Simulation summary

1. As1 Cl1 Mg1 Zn1 [P3m1]: DFT (PBEsol) E_form -0.49 eV/atom
2. PbFI [P4/nmm]: DFT (PBE) (remark: doubtful) reciprocal of the direction-averaged inverse hole effective mass 0.827 mₑ
3. O4 Si1 Sn1 [P21], uniaxially strained by +1.5% along [001]: DFT (PBE) average volume per atom 18.6 Å³/atom
4. As4 Ge3 [P31c]: DFT (PBEsol) average volume per atom 24.3 Å³/atom
5. Ge1 Si1 Sn1 [Cm]: B3LYP computed E_gap 0.89 eV
6. Ga1 Mn2 N1 Ni1 [P4/mmm]: BLYP magnetic moment 0.81 μB/atom
7. Cr1 F12 Hf1 Zr2 [R-3m]: PET-OMat-S (machine-learned potential) wavenumber of the lowest-lying optical phonon at the Brillouin zone centre (negative if imaginary) -98.73 cm⁻¹
8. alpha-quartz SiO2 [P3221], (0001) plane strained biaxially by +1%: PET-OMAD-S (machine-learned potential) wavenumber of the lowest-lying optical phonon at the Brillouin zone centre (negative if imaginary) 118.6 cm⁻¹
9. cubic LaAlO3 [Pm-3m], (001) plane strained biaxially by -2%: PET-MAD-S 1.6 (machine-learned potential) (remark: without LO-TO splitting) ω_max(Γ) 730 cm⁻¹
10. Ge1 N2 O1 Si1 [Cm]: DFT (PBEsol) (remark: doubtful) minimum distance from Ge to its nearest neighbors 1.769 angstrom
11. Pb3 S2 Se2 Sn1, ultrathin sheet: DFT (PBEsol) E_form -0.45 eV/atom
12. InGaAlP3 [P63mc]: DFT (PBEsol) reciprocal of the direction-averaged inverse hole effective mass 0.288 mₑ, polycrystalline shear modulus in the Voigt-Reuss-Hill approximation 40.87 GPa, polycrystalline Young's modulus (Hill) 104.3 GPa, C11 136.1 GPa, C12 53.11 GPa